Simulation summary

When a Mn dopant on an In site (MnIn) in indium phosphide (q = -1, 5 unpaired spins) is calculated with DFT-PBEsol, the shortest Mn–P distance around Mn (×4) is 2.40 Å and the Mn–P stretching force constant for the 4 nearest P neighbors is 4.6 eV/Å².